Calculated properties

Crystal; Symmetry; System; Theory; Remark; Result; lab value
rock salt MgSe; -; -; HSE06 hybrid DFT; -; theoretical electronic band gap 2.66 eV; MgSe (zincblende, F-43m): band gap = 4.0 eV
Mg₂Rh₂Al(100) slab; P4/mbm; 12.6 Å film; r2SCAN+rVV10; doubtful: it includes the strain energy of another functional's geometry; E_surf 2.11 J/m²; -
ordered Sn₀.₅Ge₀.₂₅Si₀.₂₅O₂; P2/m; -; r2SCAN meta-GGA; -; volume 10.3 Å³ per atom; -
A15 Nb₃Ga; Pm3̄n; -; MS-B86bl; -; theoretical electronic band gap 0.00 eV; band gap = 0 eV (A15, a metal, no gap)
α-Ta₂C; P3̄m1; -; HISS; -; density of states within about 0.4 eV of the Fermi energy 0.165 states/eV per atom; -
Ag₂S(001) slab; P2₁2₁2₁; 10.6 Å film; HISS; -; E_vac − E_VBM 6.33 eV; -
Y3Zr3TaN8; R-3m; Nb substituting for Zr, 1 in 12; optB88-vdW; -; density of states within about 0.4 eV of the Fermi energy 0.172 states/eV per atom; -
NbMoW2; Imm2; -; r2SCAN+SOC; -; "density of states within about 0.4 eV of the Fermi energy 0.417 states/eV per atom; ΔE_mix vs. Immm NbMo₃ and Immm NbW₃ 16.45 meV per atom"; -
Nb₄NiP; P4/mcc; neutral phosphorus on the nickel site, 24-atom cell, from the pure elements; HSE06 hybrid DFT; doubtful: it includes the strain energy of another functional's geometry; defect formation enthalpy ΔHf -2.77 eV; -
LaZn₃Si; I4mm; -; DFT (PBEsol); -; volume 18.2 Å³ per atom; -
Pt3Au2; P-3m1; -; DFT-LDA; -; density of states within about 0.4 eV of the Fermi energy 0.986 states/eV per atom; -
Sr₃Ti₂RhO₉; P3̄m1; iron-on-titanium substitution, 1 in 6; r2SCAN meta-GGA; doubtful: the run may have ended in a false, metastable or unconverged electronic or spin state; "density of states within about 0.4 eV of the Fermi energy 0.229 states/eV per atom; spin polarization near the Fermi level -52.42 %; total spin moment per cell 5 Bohr magnetons; largest local magnetic moment (spin contribution) 2.141 Bohr magnetons"; -
BaY2S3; P-3m1; -; r2SCAN+D3(BJ); -; density of states within about 0.4 eV of the Fermi energy 0.380 states/eV per atom; -
SnGe10Si; P3m1; -; HSE06 hybrid DFT; -; theoretical energy separation between the highest filled and lowest empty states 0.108 eV; -
Co₂HfCSi; Cmcm; neutral interstitial carbon, 30-atom cell, from the pure elements; HSE06 hybrid DFT; doubtful: it includes the strain energy of another functional's geometry; defect formation enthalpy ΔHf 2.39 eV; -
hexagonal ZrO; -; hydrogen-on-oxygen substitution, 1 in 18; MACE-MPA-0 (machine-learned potential); -; substitution energy E_sub 3.39 eV; -
Y₅Si₃; P6₃/mcm; lanthanum-on-yttrium substitution (8-fold site), 1 in 20; r2SCAN+SOC; -; substitution energy E_sub 0.51 eV; -
Ba₂SrS₃(001) slab; Immm; 13.2 Å film; r2SCAN meta-GGA; -; E_surf 0.71 J/m²; -
LaMnSiN; P4/nmm; neutral B interstitial, 32-atom cell, from the pure elements; WC; doubtful: it includes the strain energy of another functional's geometry; defect formation enthalpy ΔHf -0.21 eV; -
MnFeB₃(001) slab; Cmcm; 8.8 Å film; r2SCAN+rVV10; -; net spin moment 0.83 μ_B/atom; -
CuAlTiS₄; Imma; neutral vacant sulfur site (next to 1 Al, 1 Cu and 2 Ti), 28-atom cell; PBEsol+DMFT; -; "highest long-lived on-site d-electron moment in the paramagnetic (PM) phase 0.403 Bohr magnetons; largest instantaneous d-shell magnetic moment 1.504 Bohr magnetons"; -
CaTi2O4-type MgAl₂O₄; -; tin-on-magnesium substitution, 1 in 6; r2SCAN+rVV10; -; substitution energy E_sub 6.93 eV; -
Mg₃La₄Y(110) slab; P4/mmm; 5.4 Å film; DFT (PBEsol); -; theoretical electronic band gap 0.00 eV; -
Pb₃CdTe₄(112̄0) slab; R3̄m; 4.5 Å film; r2SCAN meta-GGA; -; "average nearest-neighbour interatomic distance 2.964 Å; slab thickness between the outermost nuclei 2.592 Å; shortest interatomic distance d_min 2.895 Å"; -
Mg₃Sc₄Hf(110) slab; P4/mmm; 4.5 Å film; r2SCAN meta-GGA; -; work function 3.28 eV; -
Au₁₃Cu₃; Amm2; -; r2SCAN meta-GGA; -; "lattice constant a 7.732 Å; unit-cell edge length b 8.232 Å; c 8.326 Å"; -
MgSn₄Te₅; C2/m; -; HSE06 hybrid DFT; -; theoretical energy separation between the highest filled and lowest empty states 0.132 eV; -
MgPd₂Ga; P6₃/mmc; neutral vacant magnesium site, 32-atom cell, from the pure elements; DFT (PBEsol); -; defect formation enthalpy ΔHf 2.62 eV; -
TiNiGe; P4/nmm; neutral vacant nickel site, 24-atom cell; DFT-LDA; -; density of states within about 0.4 eV of the Fermi energy 0.569 states/eV per atom; -
AgAl₆(112̄0) slab; R3̄m; 4.3 Å film; PET-MAD-S 1.6 (machine-learned potential); -; E_surf 1.08 J/m²; -
K₂MgGeSe₄; I4̄2m; -; r2SCAN meta-GGA; -; effective mass of electrons 0.58 mₑ; -
HgZn4S3Te2; R3m; (11-20) surface, 6.1 Å film; OFR2; -; E_vac − E_VBM 5.63 eV; -